1. NaCl-type LaN: r²SCAN volumetric mass density 6.80 g/cm³, decomposition energy ΔEd (compound minus competing phases) 12 meV per atom, cohesive energy per atom 5.88 eV atom⁻¹ [experimental value: density = 6.9 g/cm³ (X-ray density), cohesive energy = 1205 kJ/mol (heats of formation)]
2. KGaTe2 [Cc]: r²SCAN+rVV10 volumetric mass density 4.33 g/cm³, cohesive energy per atom 3.07 eV atom⁻¹
3. ordered BeSe0.5S0.5 [I-42d]: r²SCAN volumetric mass density 3.40 g/cm³, decomposition energy ΔEd (compound minus competing phases) 10 meV per atom, cohesive energy per atom 4.34 eV atom⁻¹
4. MgMo2O7 [Pa-3]: r²SCAN volumetric mass density 3.06 g/cm³, decomposition energy ΔEd (compound minus competing phases) 18 meV per atom, cohesive energy per atom 5.59 eV atom⁻¹
5. Na2Li2NbO4 [P2/c]: r²SCAN volumetric mass density 3.31 g/cm³, decomposition energy ΔEd (compound minus competing phases) 69 meV per atom, cohesive energy per atom 4.79 eV atom⁻¹, DOS at EF 0.05 per eV per atom
6. K3Ta3O6(BO3)2 [P-62m]: r²SCAN volumetric mass density 5.54 g/cm³, decomposition energy ΔEd (compound minus competing phases) -16 meV per atom, cohesive energy per atom 6.51 eV atom⁻¹ [experimental value: density = 5.61 g/cm³ (single crystal, measured density)]
7. CdIn2SiP4 [I-42m]: r²SCAN volumetric mass density 4.37 g/cm³, decomposition energy ΔEd (compound minus competing phases) 5 meV per atom, cohesive energy per atom 3.34 eV atom⁻¹
8. VMo7 [P4/mmm]: r²SCAN volumetric mass density 9.78 g/cm³, decomposition energy ΔEd (compound minus competing phases) 1 meV per atom, cohesive energy per atom 5.55 eV atom⁻¹, DOS at EF 0.48 per eV per atom